Simulation summary

When a Mo atom (in F6Mo; bonded to 6 F, and to O of the surface) of reacted MoF6 (split into F5MoO (with O from the slab, on Ga) and F (on Ga)) on hydroxylated β-Ga2O3(010) surface with 5.8 terminal and 5.8 bridging OH groups per nm² (coverage 0.73 per nm²) is calculated with PBEsol ΔSCF on r2SCAN+rVV10 geometries (remark: not checked against measurements; other products may be lower; less sure, as electrons probably drifted into a level that the hole pulls down; less sure for a transition metal in a compound), the Mo 3d5/2 BE shift from Mo with 6 bonded F neighbors in MoF6 vapor is -4.20 eV.

When a Mo atom (bonded to 6 C) of intact adsorbed Mo(CO)6 on (0001)-oriented wurtzite-phase ZnO, surface-hydroxylated to 5.6 bridging OH groups/nm² (coverage 0.92 per nm²) is calculated with r2SCAN ΔSCF on r2SCAN+rVV10 geometries (remark: not checked against measurements; the slab has an unscreened polarization field; a bond of the surface opens; less sure for a transition metal in a compound), the core-level Mo 3d5/2 binding-energy shift relative to Mo bonded to 6 C in gaseous hexacarbonylmolybdenum is -3.79 eV, the initial-state part of the Mo 3d5/2 shift (relative to Mo bonded to 6 C in gaseous hexacarbonylmolybdenum) is -2.61 eV and the final-state (screening) part of the Mo 3d5/2 shift (relative to Mo bonded to 6 C in gaseous hexacarbonylmolybdenum) is -1.18 eV.

We ran HSE06 ΔSCF on r2SCAN+rVV10 geometries on a Mo atom (in F5Mo; bonded to 5 F, and to O of the surface) of reacted MoF6 (split into F5MoO (with O from the slab, on In) and F (on In)) on hydroxylated bixbyite In2O3(111), with 3.4 bridging OH per nm² (coverage 0.56 per nm²) (remark: not checked against measurements; other products may be lower; less sure, as electrons probably drifted into a level that the hole pulls down; less sure for a transition metal in a compound) and found that its Mo 3d5/2 BE shift from Mo with 6 bonded F neighbors in MoF6 vapor is -5.73 eV.

We ran PBEsol ΔSCF on r2SCAN+rVV10 geometries on a Mo atom (in Cl2MoO; bonded to O and 2 Cl, and to 4 Cu of the surface) of the adsorbed product of the step MoO2Cl2 → MoOCl2* + O* on adsorbate-free Cu(111) (coverage 1.14 per nm²) (remark: not checked against measurements; not fully relaxed in its magnetic state; the product may have lower forms; less sure for a transition metal in a compound) and found that its vacuum-referenced Mo 3d5/2 binding-energy shift (work function of the adsorbate-free surface added) vs. gas-phase MoO2Cl2 (Mo bonded to 2 O and 2 Cl) is -5.37 eV.